| Formula | Space group | System | Method | Remark | Result |
|---|---|---|---|---|---|
| Mg2HgZnS4 | R3m | - | HLE17 | - | effective mass of electrons 0.29 mₑ |
| tetragonal HfCo2Al | P4/mmm, no. 123 | - | PBEsol+DMFT | - | calculated band-gap energy 0.00 eV |
| cubic MgFe3O4 | Pm-3m, no. 221 | spins parallel | DFT (PBEsol) | - | magnetic moment 1.50 μ_B/atom |
| tetragonal Tl4O5Te | I4/m, no. 87 | - | hybrid DFT (HSE06) | - | calculated band-gap energy 2.04 eV |
| cubic Cs2AuRhCl6 | Fm-3m, no. 225 | - | PET-OMat-S (machine-learned potential) | without LO-TO splitting | highest Γ-point phonon frequency 255 cm^-1 |
| Cs2PdTe2 | Immm | - | DFT (r2SCAN) | - | crystallographic density D_x 5.325 g/cm³; mean nearest-neighbour distance 3.147 Å; unit-cell edge length a 4.095 Å; unit-cell parameter b 8.438 Å; lattice parameter c 11.32 Å; average distance from the Te site to its 2 nearest neighbors 2.677 Å |
| monoclinic Fe10Si | C2/m, no. 12 | no spin | DFT (PBEsol) | doubtful: the cells may differ in a second way, such as a distortion that only some of them made, so their differences needn't come from the stated change | crystallographic density D_x 8.653 g/cm³; mean nearest-neighbour distance 2.254 Å |
| monoclinic La4PdAuSn8 | Cm, no. 8 | - | DFT (PBEsol) | - | formation enthalpy -0.75 eV/atom |
| orthorhombic C4H12Si | Pnma, no. 62 | at 8 GPa | HSE06+D3 | - | V/N 6.5 Å³ per atom |
| triclinic C16H10ZnN4O2 | P-1, no. 2 | - | rVV10 | - | calculated band-gap energy 2.37 eV |
| WReSe4 | - | sheet | DFT (r2SCAN) | - | workfunction 4.39 eV |
| rhombohedral Al5P2AsSb2 | R3m, no. 160 | R3m order with 21% unlike pairs | DFT (PBEsol) | - | V/N 24.3 Å³ per atom |
| tetragonal PdB | I4_1/amd, no. 141 | - | DFT (PBEsol) | - | D(E) averaged from about 0.2 eV below to about 0.2 eV above E_F 0.575 states/eV per atom |
| hexagonal Ga4TeSe3 | P6_3mc, no. 186 | - | rev-vdW-DF2 | - | calculated direct band gap 0.335 eV |
| cubic ScNi4Co | F-43m, no. 216 | - | DFT (LDA) | - | D(E) averaged from about 0.2 eV below to about 0.2 eV above E_F 1.738 states/eV per atom; spin polarisation in the vicinity of the Fermi level -57.31 %; largest atomic spin magnetic moment 1.673 μ_B |
| orthorhombic Ga5N2P2As | C222_1, no. 20 | - | hybrid DFT (HSE06) | - | calculated band-gap energy 1.42 eV |
| orthorhombic YSc3In2N6 | Amm2, no. 38 | - | PET-OMAD-S (machine-learned potential) | - | lowest zone-center optical phonon frequency (negative if imaginary) 119.1 cm^-1 |
| V2Al | I4/mcm | - | DFT (LDA) | doubtful: it includes the strain energy of another functional's geometry | formation enthalpy 0.10 eV/atom |
| Hf3ZrIn2C2 | P-3m1 | P-3m1 order with 0% unlike pairs | DFT (r2SCAN) | - | D(E) averaged from about 0.4 eV below to about 0.4 eV above E_F 0.275 states/eV per atom; energy relative to the P3m1 ordering 1.141 meV/atom |
| orthorhombic Mn3CoPtNi7 | Pmm2, no. 25 | - | optB86b-vdW | doubtful: it includes the strain energy of another functional's geometry | formation enthalpy -0.09 eV/atom |
| cubic CoPt7 | Fm-3m, no. 225 | - | SevenNet-0 (machine-learned potential) | without LO-TO splitting | highest Γ-point phonon frequency 140 cm^-1 |
| triclinic Ga2TeSe2 | P1, no. 1 | - | DFT (PBEsol) | - | harmonic average of the effective mass of holes over crystal directions 0.264 mₑ |
| Ag4Zn2SiGeSe4Te4 | C2 | - | MACE-MPA-0 (machine-learned potential) | - | VRH shear modulus G 12.45 GPa; modulus of elasticity (Hill average) 33.84 GPa; Poisson's ratio (Voigt–Reuss–Hill average) 0.360; isotropic aggregate V_P 3.220 km s⁻¹; transverse elastic wave velocity in the polycrystal 1.508 km s⁻¹; Debye temperature from elastic constants 166.0 K |
| Ti5Co2 | C2/c | at 5 GPa | DFT (r2SCAN) | doubtful: the cell's symmetry or starting geometry may have kept it from a lower structure | unit-cell edge length a 13.37 Å; unit-cell parameter b 5.596 Å; lattice parameter c 5.460 Å; crystallographic density D_x 5.808 g/cm³; mean nearest-neighbour distance 2.301 Å; shortest Ti nearest-neighbour distance 2.187 Å |